Calculated properties

At the r²SCAN level, CsTlCl3 (Fm-3m) shows a mean atomic volume of 35 Å^3/atom.
At the GW (G₀W₀@PBE) level, ZnO shows a theoretical E_g (direct) of 1.783 eV. Experimentally, it has a band gap of 3.37 eV (wurtzite, bulk).
According to PBE, CoCuSi2 (Pmn21) has a crystallographic density D_x of 5.867 g/cm³, an average nearest-neighbor distance ⟨d_NN⟩ of 2.298 angstrom, a cell length a of 3.398 angstrom, a lattice parameter b of 5.217 angstrom, a c-axis length of 5.705 angstrom and an average distance from the Si site to its 6 nearest neighbors of 2.388 angstrom.
At the PBE level, GaInAsN (R3m) shows a density of states within about 0.2 eV of the Fermi energy of 0.282 states/eV per atom.